{"formula": "spinel SnGe2N4", "case": "neutral Sn monovacancy (VSn), relative to the pure elements, supercell of 28 atoms", "xc": "HSE", "remark": "doubtful: it includes the strain energy of another functional's geometry", "energy of formation [eV]": 7.66}
{"formula": "Fe6 Ge4 Zr1", "sg": "R-3m", "case": "(0001) surface, 6.6 Å slab", "xc": "GGA-PBEsol", "remark": "not the ground state", "calculated VBM–CBM gap [eV]": 0.00}
{"formula": "As1 Au2 O8 P1", "sg": "P-4", "xc": "vdW-DF", "E_form [eV/atom]": -0.98}
{"formula": "Ba3HfTi2O9", "sg": "Amm2", "case": "N substituting for O (next to 2 Ti), 11.1% N", "xc": "GGA-PBEsol", "total spin moment m_s of the cell [μ_B]": 1, "largest local magnetic moment (spin contribution) [μ_B]": 0.515}
{"formula": "ZrNb3Ta2Au4", "sg": "Amm2", "xc": "GGA-PBEsol", "K_0 [GPa]": 189}
{"formula": "Ba2 Pd4 Sb3 Sc1", "sg": "P-4m2", "xc": "HSE", "E_form [eV/atom]": -1.01}
{"formula": "C1 K1 N1 Se1", "sg": "P21/c", "xc": "HSE12", "calculated VBM–CBM gap [eV]": 5.04}
{"formula": "rhombohedral Bi", "sg": "R-3m", "case": "Cd at a substitutional site (CdBi), site fraction 1/32", "xc": "HISS", "average DOS within approximately ±0.4 eV of the Fermi level [states/eV per atom]": 0.183}
{"formula": "Ba2 Cu1 F1 O2", "sg": "R-3m", "xc": "GGA-PBEsol", "calculated largest spacing between adjacent energy levels near the Fermi level [eV]": 2.240, "calculated ε(lowest unoccupied) − ε(highest occupied) [eV]": 2.240}
{"formula": "Ge3 La2 Rh4 Zn1", "sg": "P-4m2", "case": "neutral Rh antisite on the Ge site (RhGe) (4-fold site), relative to the pure elements, supercell of 30 atoms", "xc": "HSE", "remark": "doubtful: it includes the strain energy of another functional's geometry", "energy of formation [eV]": 1.15}
{"formula": "Mg4 Nb1 Pd5", "sg": "P4/mmm", "xc": "r2SCAN-L", "average DOS within approximately ±0.2 eV of the Fermi level [states/eV per atom]": 0.411}
{"formula": "Cu4CdHgSi2O8", "sg": "Pm", "xc": "SG4", "ΔE_mix vs. Pmn21 Cu2HgSiO4 and Pmn21 Cu2CdSiO4 [meV atom⁻¹]": -0.958}
{"formula": "Au2 Co2 Cu1 Hf3", "sg": "Ama2", "xc": "r2SCAN+rVV10", "average DOS within approximately ±0.4 eV of the Fermi level [states/eV per atom]": 0.625}
{"formula": "MgZrN2", "sg": "I41/amd", "case": "(101) surface, 16.0 Å film", "xc": "TM", "remark": "doubtful: it includes the strain energy of another functional's geometry", "surface energy γ [J/m²]": 1.77}
{"formula": "Ga1 Ni4 V1", "sg": "P-1", "xc": "r²SCAN", "Debye temperature (elastic) [K]": 439.6}
{"formula": "Pd1 Pt2 Si4", "sg": "R-3m", "case": "Ir incorporated on the Pt sublattice (IrPt), site fraction 1/8", "xc": "HSE", "average DOS within approximately ±0.4 eV of the Fermi level [states/eV per atom]": 0.263}
{"formula": "CdZn2S2Te", "sg": "P3m1", "case": "(11-20) surface, 8.1 Å film", "xc": "GGA-PBEsol", "electron affinity [eV]": 3.93}
{"formula": "Mo2 Ti1", "sg": "I4/mmm", "case": "(110) surface, 8.8 Å slab", "xc": "r2SCAN+SOC", "E_vac − E_F [eV]": 4.53}
{"formula": "As1 P2 Y4", "sg": "P21/m", "case": "neutral P antisite on the As site (PAs), 28 atoms per supercell", "xc": "r²SCAN", "average DOS within approximately ±0.4 eV of the Fermi level [states/eV per atom]": 0.545}
{"formula": "Cu1 Ga1 Zr1", "sg": "Pnma", "case": "(010) surface, 8.3 Å slab", "xc": "GGA-PBEsol", "E_vac − E_F [eV]": 4.37}
{"formula": "PtCu2Al", "sg": "I-4m2", "xc": "SevenNet-l3i5 (machine-learned potential)", "K_0 [GPa]": 159}
{"formula": "Cu2 Zn3", "sg": "Fdd2", "xc": "LDA", "average DOS within approximately ±0.4 eV of the Fermi level [states/eV per atom]": 0.208}
{"formula": "MoNi3", "sg": "P63/mmc", "case": "Re substituting for Mo, 1 in 6", "xc": "optPBE-vdW", "average DOS within approximately ±0.4 eV of the Fermi level [states/eV per atom]": 1.130}
{"formula": "Hf1 Se2 Sn1 Te2", "sg": "P-3m1", "xc": "MS-B86bl", "average DOS within approximately ±0.4 eV of the Fermi level [states/eV per atom]": 0.169}
{"formula": "Ge2 Hf1 O6 Ti1", "sg": "R3m", "xc": "GGA-PBEsol", "Debye temperature (elastic) [K]": 392.5}
{"formula": "Al3 As5 Ga3 P1", "sg": "P1", "case": "neutral Al monovacancy (VAl) (site 1 of 3), relative to the pure elements, supercell of 24 atoms", "xc": "GGA-PBEsol", "energy of formation [eV]": 4.00}
{"formula": "IrNiSn4", "sg": "P4/mmm", "case": "(101) surface, 3.6 Å film", "xc": "r²SCAN", "⟨d_NN⟩ [Å]": 2.671, "geometric slab thickness excluding atomic radii [Å]": 1.633, "shortest interatomic distance [Å]": 2.649}
{"formula": "InAl3As3Sb", "sg": "P3m1", "case": "(11-20) surface, 4.2 Å film", "xc": "HSE", "electron affinity [eV]": 3.46}
{"formula": "F6 Na2 Nb1", "sg": "P42/mnm", "case": "Sb incorporated on the Nb sublattice (SbNb), site fraction 1/4", "xc": "r2SCAN+D3(BJ)-ATM", "average DOS within approximately ±0.4 eV of the Fermi level [states/eV per atom]": 0.666}
{"formula": "Fe4 Hf1 Mg1", "sg": "F-43m", "case": "Zr incorporated on the Hf sublattice (ZrHf), site fraction 1/4", "xc": "GGA-PBEsol", "average DOS within approximately ±0.4 eV of the Fermi level [states/eV per atom]": 0.856, "spin polarisation near the Fermi level [%]": 0.70, "total spin moment m_s of the cell [μ_B]": 22.65, "largest local magnetic moment (spin contribution) [μ_B]": 1.571}
{"formula": "SrRh2Ga2", "sg": "I4/mmm", "case": "(100) surface, 8.6 Å film", "xc": "GGA-PBEsol", "E_vac − E_F [eV]": 3.75}
{"formula": "Ge1 Ni1 Zr1", "sg": "P63mc", "case": "(10-10) surface, 10.6 Å slab", "xc": "LDA", "average DOS within approximately ±0.2 eV of the Fermi level [states/eV per atom]": 0.695}